Computed values

4H-SiC, P_Si–V_Si complex, 4H polytype, charge 0, spin 3/2, on the hexagonal site of Si and the quasi-cubic site of Si, about Cs symmetry, nucleus: Si with 4 C at 1.83 to 1.91 Å, 1.83 Å from the atom with the most spin by DD-PBE0 on HSE06 geometries (remark: the isotropic part lacks core polarization) → Fermi-contact hyperfine coupling a for silicon-29 9.21 MHz, anisotropic part b of the silicon-29 hyperfine interaction (where A∥ = a + 2b) -0.21 MHz
Si, Au_Si–C_i complex, charge -2, spin 1/2, about Cs symmetry, nucleus: Si with 4 Si at 2.34 to 2.36 Å, 3.23 Å from the atom with the most spin, mean of 2 alike by PBEsol on HSE06 geometries (remark: another electronic state than HSE06's; the isotropic part lacks core polarization) → Fermi-contact hyperfine coupling a for silicon-29 0.21 MHz, anisotropic part b of the silicon-29 hyperfine interaction (where A∥ = a + 2b) -0.30 MHz
β-Si3N4, Si_N–V_N complex, charge +1, spin 1/2, on the N site with 3 Si at a mean 1.73 Å and the N site with 3 Si at a mean 1.74 Å, about C1 symmetry, nucleus: Si with 3 N at 1.73 to 1.74 Å, 3.02 Å from the atom with the most spin by PBEsol on HSE06 geometries (remark: the isotropic part lacks core polarization) → Fermi-contact hyperfine coupling a for silicon-29 -277 MHz, anisotropic part b of the silicon-29 hyperfine interaction (where A∥ = a + 2b) -21.3 MHz
gallium nitride GaN, Si_Ga–V_Ga complex, charge -1, spin 1/2, about C1 symmetry, nucleus: Si with 4 N at 1.69 to 1.81 Å, part of the defect, 5.15 Å from the atom with the most spin by r2SCAN on HSE06 geometries (remark: the isotropic part lacks core polarization) → Fermi-contact hyperfine coupling a for silicon-29 -0.39 MHz, anisotropic part b of the silicon-29 hyperfine interaction (where A∥ = a + 2b) -0.12 MHz
alpha-quartz SiO2, Fe_Si defect, charge -1, spin 5/2, about C2 symmetry, nucleus: Si with 4 O at 1.58 to 1.63 Å, 3.15 Å from the atom with the most spin, mean of 2 alike by PBEsol on HSE06 geometries (remark: the isotropic part lacks core polarization) → Fermi-contact hyperfine coupling a for silicon-29 -8.04 MHz, anisotropic part b of the silicon-29 hyperfine interaction (where A∥ = a + 2b) -0.75 MHz
sinoite (Si2N2O), F_O–H_i complex, charge -1, spin 1/2, about Cs symmetry, nucleus: Si with 1 O at 1.64 Å and 3 N at 1.72 to 1.73 Å, 3.07 Å from the atom with the most spin, mean of 2 alike by HSE06 (remark: this charge is never the stable one; the isotropic part lacks core polarization) → Fermi-contact hyperfine coupling a for silicon-29 -21.9 MHz, anisotropic part b of the silicon-29 hyperfine interaction (where A∥ = a + 2b) -1.31 MHz
zincblende SiGe in F-43m, no. 216, Si_i defect, an ordered alloy, charge +1, spin 1/2, about C1 symmetry, nucleus: Si with 1 Si at 2.34 Å and 3 Ge at 2.40 to 2.41 Å, 3.39 Å from the atom with the most spin by PBEsol on HSE06 geometries (remark: this charge is never the stable one; sensitive to the k-mesh; the isotropic part lacks core polarization) → Fermi-contact hyperfine coupling a for silicon-29 -19.1 MHz, anisotropic part b of the silicon-29 hyperfine interaction (where A∥ = a + 2b) -0.96 MHz